When TaSBr (F-43m, cubic) is calculated with r²SCAN, the V/N is 22.6 Å^3/atom.
We ran r2SCAN+rVV10 on ordered SrTe₀.₇₅Se₀.₂₅ (P2/c, monoclinic) and found that its V/N is 35.4 Å^3/atom.
When MgPtAgIn (F-43m, cubic) is calculated with r²SCAN, the V/N is 17.5 Å^3/atom.
When Sr2CaSi2 (Immm) is calculated with r²SCAN, the V/N is 29.4 Å^3/atom.
We ran r²SCAN on Sr4ZrTi3O12 (Pmmm) and found that its V/N is 12.5 Å^3/atom.
When Mg₂Ag₉Zn (P4/mmm, tetragonal) is calculated with r²SCAN, the V/N is 17.1 Å^3/atom.
We ran r2SCAN+rVV10 on RbPdPS4 (I4/mcm) and found that its V/N is 28.7 Å^3/atom.
We ran r²SCAN on ScMgPt (Pnma, orthorhombic) and found that its V/N is 18.9 Å^3/atom.
We ran r²SCAN on Sr2Au6GeSi (Pmmn) and found that its V/N is 22.5 Å^3/atom.
When HfZrTiNi₃PdAs₄ (Pm, monoclinic) is calculated with r²SCAN, the V/N is 16.0 Å^3/atom.
When RhAu₂Zn₄ (I4/mmm, tetragonal) is calculated with r²SCAN, the V/N is 16.0 Å^3/atom.
We ran r²SCAN on La₂PdO₂ (I4/mmm, tetragonal) and found that its V/N is 20.7 Å^3/atom.
We ran r2SCAN+rVV10 on KPtPaTe₃ (Cmcm, orthorhombic) and found that its V/N is 30.4 Å^3/atom.
When C₇H₁₃IO₅ (C2, monoclinic) is calculated with r2SCAN+rVV10, the V/N is 9.4 Å^3/atom.
When Rb₃IrO₆ (P4/mnc, tetragonal) is calculated with r²SCAN, the V/N is 18.5 Å^3/atom.
When Ni2Pd4P3 (Amm2) is calculated with r²SCAN, the V/N is 13.2 Å^3/atom.